First-principles data

At the r2SCAN + transition-state theory with r2SCAN vibrations level, a vacant Ta site on the Si/Ta-terminated (101) facet of Ta2Si (structure type CuAl2) (most stable termination, unreconstructed) (remark: this method missed its lab check on pure metals' adatoms; a lower path may exist; uses lower magnetic states in which it wasn't relaxed; this ideal face wouldn't be stable in equilibrium) shows a decimal logarithm of the defect diffusivity in cm²/s for surface migration across [-1-11] at 300 °C of -31.0.
According to RPBE + transition-state theory with r2SCAN vibrations, interstitial Ni (Ni_i) in trinickel silicide (Pm-3m, no. 221) (remark: the same calculation in r2SCAN missed its lab check on diffusion in compounds; uses lower magnetic states in which it wasn't relaxed) has a base-10 logarithm of the defect diffusivity in cm²/s at 300 °C of -4.5.
At the PBEsol + transition-state theory with r2SCAN vibrations level, the Rh adatom on Si-terminated B20 RhSi(111) (ideal cut, lowest-energy termination) (remark: the same calculation in r2SCAN missed its lab check on pure metals' adatoms; this ideal face wouldn't be stable in equilibrium) shows a lg D_defect (D in cm²/s, 300 °C) of -20.8.
At the RPBE + transition-state theory with r2SCAN vibrations level, aluminum–lutetium divacancy in Al3Lu (Pm-3m, no. 221) (remark: the same calculation in r2SCAN missed its lab check on diffusion in compounds; a lower path may exist) shows a base-10 logarithm of the defect diffusivity in cm²/s at 300 °C of -16.4.
At the r2SCAN + transition-state theory with r2SCAN vibrations level, interstitial Zr (Zr_i) in ZrAl (Cmcm, no. 63) (remark: this method missed its lab check on diffusion in compounds; its lowest form is Zr on Al's site plus Al interstitial) shows a log₁₀ of the defect's own diffusivity parallel to c (cm²/s, not multiplied by defect concentration) at 300 °C of -10.7.
At the PBEsol + transition-state theory with r2SCAN vibrations level, ruthenium–silicon divacancy in Ru2Si (Pnma, no. 62) (remark: the same calculation in r2SCAN missed its lab check on diffusion in compounds; its lowest form is 2 × Ru vacancy plus Ru on Si's site; a lower path may exist) shows a base-10 logarithm of the a-axis defect diffusivity in cm²/s at 300 °C of -19.3.
According to RPBE + transition-state theory with r2SCAN vibrations, the Si vacancy on Ni/Si-terminated δ-Ni2Si(001) (ideal cut, lowest-energy termination) (remark: the same calculation in r2SCAN missed its lab check on pure metals' adatoms; its lowest form is Si vacancy plus Ni vacancy plus Ni adatom; a lower form of the defect may exist; may not be converged with the cell's size; this ideal face wouldn't be stable in equilibrium) has a log₁₀(D∥ / cm² s⁻¹) of the defect at 300 °C, parallel to [010] of -9.1.
According to r2SCAN + transition-state theory with r2SCAN vibrations, interstitial Si in Ti5Si3 (P63/mcm) (remark: this method missed its lab check on diffusion in compounds; a lower path may exist; uses lower magnetic states in which it wasn't relaxed) has a base-10 logarithm of the point-defect diffusivity (cm²/s) at 300 °C for migration within the basal plane of -39.0.
According to r2SCAN + transition-state theory with r2SCAN vibrations, an Al vacancy (V_Al) in platinum dialuminide (Fm-3m, no. 225) (remark: this method missed its lab check on diffusion in compounds) has a base-10 logarithm of the defect diffusivity in cm²/s at 300 °C of -10.8.
At the RPBE + transition-state theory with r2SCAN vibrations level, the Cu adatom on Al/Cu-terminated D513 Cu2Al3(10-10) (most stable termination, unreconstructed) (remark: the same calculation in r2SCAN missed its lab check on pure metals' adatoms; its lowest form is Cu on Al's site plus Al adatom; a lower form of the defect may exist; this ideal face wouldn't be stable in equilibrium) shows a decimal logarithm of the defect diffusivity in cm²/s for surface migration across [010] at 300 °C of -7.3, a log10(δD_s / cm³ s⁻¹) at 100 °C across [010], stoichiometric crystal of -22.6, a log10(δD_s / cm³ s⁻¹) at 300 °C across [010], stoichiometric crystal of -18.3 and a log10(δD_s / cm³ s⁻¹) at 400 °C across [010], stoichiometric crystal of -17.1.
According to r2SCAN + transition-state theory with r2SCAN vibrations, the Ni adatom on Al-terminated D513 Ni2Al3(0001) (ideal cut, lowest-energy termination) (remark: this method missed its lab check on pure metals' adatoms; this ideal face wouldn't be stable in equilibrium) has a lg D_defect (D in cm²/s, 300 °C) of -15.9, a log10 of the surface diffusion coefficient for mass transport times layer thickness, δD_s in cm³/s, at 100 °C for the stoichiometric crystal of -41.6, a log10 of the surface diffusion coefficient for mass transport times layer thickness, δD_s in cm³/s, at 300 °C for the stoichiometric crystal of -30.4 and a log10 of the surface diffusion coefficient for mass transport times layer thickness, δD_s in cm³/s, at 400 °C for the stoichiometric crystal of -27.3.
According to r2SCAN + transition-state theory with r2SCAN vibrations, a Pd vacancy (V_Pd) in palladium monosilicide (Pnma, no. 62) (remark: this method missed its lab check on diffusion in compounds) has a log10 Dd ∥ b (defect diffusivity in cm²/s, T = 300 °C) of -15.6.